With HSE06 on r2SCAN+rVV10 geometries, we obtain for Hf0.5Zr0.5O2:Mg (Pca2₁, 3.12% cation-site substitution, 1.56% of O sites vacant for charge balance) ((001) film, εxx = εyy = +3%, single SQS cell (Zr16Hf15MgO63), lowest unconstrained switching pathway found, 32 f.u. switched) a theoretical band gap (at the transition state) of 5.20 eV.
With HSE06 on r2SCAN+rVV10 geometries, we obtain for Hf0.75Zr0.25O2:Sr (Pca2₁, 6.25% cation-site substitution, 3.12% of O sites vacant for charge balance) (σ = 0, Hf23Zr7Sr2O62 SQS (one configuration), homogeneous P reversal through P4_2/nmc) (remark: the tetragonal structure is distorted) a theoretical band gap (at the transition state) of 5.19 eV.
Calculations on polar orthorhombic (Pca21) HfO2 with La on 6.25% of the cation sites and Nb on 6.25% of the cation sites ((001) film, εxx = εyy = 0%, single SQS cell (Hf28La2Nb2O64), lowest unconstrained switching pathway found, 32 f.u. switched) with HSE06 on r2SCAN+rVV10 geometries yield a theoretical band gap (at the transition state) of 4.63 eV.
With HSE06 on r2SCAN+rVV10 geometries, we obtain for m-phase ZrO2 (P21/c) with a tin content of 6.25% of all cations (lattice-matched to the polar phase's (111) plane under 0% biaxial strain, own minimum-energy orientation, cation disorder from a single Zr30Sn2O64 SQS) (remark: not checked against measurements; the monoclinic phase is strongly distorted) a theoretical band gap (counting any defect levels) of 5.62 eV.
Calculations on monolayer AlGaSeTe2 in the α-In2Se3 structure (bottom to top: Te-Al-Se-Ga-Te) (geometry optimized from a polar guess, CN 4 metal at the bottom and CN 6 metal at the top) with LDA (remark: not checked against measurements; the polar form is unstable; another form is lower than the polar one) yield a theoretical band gap of 0.46 eV.
Calculations on antipolar Hf0.5Zr0.5O2 (orthorhombic, Pbca, No. 61) with site occupancies of 6.25% Al (cation) and 3.12% H (anion) (zero pressure, one Hf15Zr15Al2O62H2 SQS) with LDA (remark: not checked against measurements) yield a theoretical band gap (counting any defect levels) of 3.75 eV.
Calculations on layered hexagonal (held flat) AlN with Zn on 16.7% of the cation sites and Ti on 16.7% of the cation sites (clamped to the wurtzite phase's (0001) plane at -2% biaxial strain, one quasi-random Al32Zn8Ti8N48 cell) with PBEsol (remark: the same calculation in HSE06 missed its lab check) yield a theoretical band gap (counting any defect levels) of 0.57 eV.
With HSE06 on r2SCAN+rVV10 geometries, we obtain for holmium-doped ZrO2, antipolar orthorhombic phase (Pbca), 18.8% of cation sites doped, 4.69% of oxygen sites vacant as compensation (zero pressure, one Zr26Ho6O61 SQS) (remark: not checked against measurements; the antipolar phase is strongly distorted; a more distorted form of the stress-free antipolar phase is lower; 4f levels left out) a theoretical band gap (counting any defect levels) of 5.00 eV.
With DD-PBE0 on r2SCAN+rVV10 geometries, we obtain for perovskite-type SrHfO3 in which zinc replaces 1 of the strontium atoms in 8 formula units (at zero stress, in Pm) (remark: not checked against measurements) a theoretical band gap of 6.30 eV.
With PBEsol, we obtain for europium-doped ZrO2, antipolar orthorhombic phase (Pbca), 6.25% of cation sites doped, 1.56% of oxygen sites vacant as compensation (zero pressure, one Zr30Eu2O63 SQS) (remark: not checked against measurements; 4f levels left out) a theoretical band gap (counting any defect levels) of 3.42 eV.
With rev-vdW-DF2 with spin-orbit coupling, we obtain for a parallel bilayer of Sb2Te3 in AbCaB CaBcA stacking (atomic planes listed from the bottom, A/B/C for anions and a/b/c for cations) (remark: not checked against measurements; rough, as the gap is nearly or fully closed) a theoretical band gap of 0.12 eV.
Calculations on bilayer MoSSe with the S–S interface (Se–Mo–S/S–Mo–Se) and AbA BcB stacking (out-of-plane pressure of 2 GPa, stacking labeled bottom to top, anions in uppercase) with HSE06 on r2SCAN+rVV10 geometries (remark: not checked against measurements) yield a theoretical band gap of 1.20 eV.
With LDA, we obtain for HfO2:Nd (Pca2₁, 6.25% cation-site substitution, 1.56% of O sites vacant for charge balance) (lattice-matched to the polar phase's (001) plane under 0% biaxial strain, own minimum-energy orientation, cation disorder from a single Hf30Nd2O63 SQS) (remark: not checked against measurements; 4f levels left out) a theoretical band gap (counting any defect levels) of 3.37 eV.
Calculations on an In2SSe bilayer of GaSe-type layers in AbbA CbbC stacking, the lower layer Se-In-In-S and the upper S-In-In-Se from the bottom (atomic planes listed from the bottom, A/B/C for anions and a/b/c for cations) with HSE06 on r2SCAN+rVV10 geometries (remark: not checked against measurements) yield a theoretical band gap of 2.06 eV.
With HSE06 on r2SCAN+rVV10 geometries, we obtain for a bilayer of H-MoSTe (S-Mo-Te from the bottom) on H-MoSTe (Te-Mo-S from the bottom) in AbA CbC stacking (atomic planes listed from the bottom, A/B/C for anions and a/b/c for cations) (remark: not checked against measurements) a theoretical band gap of 0.69 eV.
With DD-PBE0 on r2SCAN+rVV10 geometries, we obtain for perovskite-type BaTiO3 in which lanthanum replaces 4 of the barium atoms and scandium replaces 4 of the titanium atoms in 8 formula units (single SQS, unstressed, space group Cc (No. 9)) (remark: not checked against measurements) a theoretical band gap of 4.29 eV.
With LDA, we obtain for a vdW heterojunction of 1L CdCl2 on 1L SnSe2 with antiparallel AbC-BaC stacking order (site letters run upward, cations lowercase and anions uppercase, layers constrained to equal in-plane lattice constants) (remark: not checked against measurements) a theoretical band gap of 0.66 eV.
With HSE06 on r2SCAN+rVV10 geometries, we obtain for polar orthorhombic (Pca21) Hf0.5Zr0.5O2 with Al on 6.25% of the cation sites and Ta on 6.25% of the cation sites ((001) film, -2% biaxial strain, Hf14Zr14Al2Ta2O64 SQS cell, homogeneous polarization switching via the tetragonal phase) (remark: the tetragonal structure is distorted) a theoretical band gap (at the transition state) of 5.34 eV.
Calculations on polar orthorhombic (Pca21) HfO2 with Eu on 18.8% of the cation sites and compensating vacancies on 4.69% of the O sites (stress-free, one quasi-random Hf26Eu6O61 cell) with LDA (remark: not checked against measurements; the polar phase is strongly distorted; a more distorted form of the stress-free polar phase is lower; 4f levels left out) yield a theoretical band gap (counting any defect levels) of 3.95 eV.
With DD-PBE0 on r2SCAN+rVV10 geometries, we obtain for a (100)-oriented anatase TiO2/HfO2 superlattice (P21/m phase, 3/1 cation-layer periodicity, no external stress) (remark: not checked against measurements) a theoretical band gap of 3.67 eV.
Calculations on monoclinic Hf0.5Zr0.5O2 (P21/c) alloyed with Si and Ce at 3.12% and 3.12% of the metal sites, respectively (zero pressure, one Hf15Zr15SiCeO64 SQS) with HSE06 (remark: not checked against measurements) yield a theoretical band gap (counting any defect levels) of 4.24 eV.
Calculations on ZrO2:Er (Pca2₁, 6.25% cation-site substitution, 1.56% of O sites vacant for charge balance) (lattice-matched to the polar phase's (111) plane under 0% biaxial strain, own minimum-energy orientation, cation disorder from a single Zr30Er2O63 SQS) with r2SCAN+rVV10 (remark: not checked against measurements; 4f levels left out) yield a theoretical band gap (counting any defect levels) of 3.72 eV.
Calculations on P42/nmc tetragonal Hf0.75Zr0.25O2, Ba on 6.25% of cation sites, compensating O vacancies on 3.12% of O sites (zero pressure, one Hf23Zr7Ba2O62 SQS) with HSE06 on r2SCAN+rVV10 geometries (remark: not checked against measurements; the tetragonal cell is distorted, and is tetragonal only on average) yield a theoretical band gap (counting any defect levels) of 5.61 eV.
With r2SCAN, we obtain for P42/nmc tetragonal ZrO2, La on 6.25% of cation sites, compensating O vacancies on 1.56% of O sites (lattice-matched to the polar phase's (001) plane under -3% biaxial strain, own minimum-energy orientation, cation disorder from a single Zr30La2O63 SQS) (remark: not checked against measurements) a theoretical band gap (counting any defect levels) of 4.53 eV.